First-principles data

crystal; space group; system; functional; remark; result; measured
silver chloride AgCl; #160; -; HSE; -; computed band-gap energy 2.64 eV; AgCl (phase not stated): band gap 3.3 eV (single crystal, 4.2 K, indirect)
cinnabar (HgS); #154; Pb-on-Hg substitution, 1 in 12; r²SCAN; doubtful: it includes the strain energy of another functional's geometry; energy of substitution -0.35 eV; -